Computed values

The band of the O-H stretch of OH bonded to Si (one mode per cell) at the reacting site before the step Y-O-H* + HfCl4 → Y-O-HfCl3* + HCl (earlier: YCp3 binds at O-H and loses Cp as CpH, then H2O replaces the grafted group's Cp with OH, releasing CpH (twice)) on hydroxylated (101) face of α-cristobalite SiO2 with 4.9 OH nm⁻² present as single silanols (cell covering 1.6 square nanometres) was studied in r2SCAN+rVV10 (remark: one OH had gained or lost an atom beforehand, which the equation doesn't show), where its avg. bond length (stretching bonds) equals 0.963 angstrom.

The band of the C-H stretch of CH3 bonded to Ru and Si (the lower in wavenumber of 2 such; 2 modes per cell) at the reacting site after the step SiHMe3 → SiMe3* + H* on pristine Ru(0001) slab (cell covering 1.0 square nanometres) was studied in r2SCAN+rVV10 (remark: the product may have lower forms), where its avg. bond length (stretching bonds) equals 1.127 angstrom and its interatomic force constant along the bond axis, from the Cartesian Hessian equals 20.9 eV/Å².